DFT results

## La-Rh-Pt-In compound La₃RhPt₂In₃ (P6̄2m)
HSE06 results
calculated Eg: 0.00 eV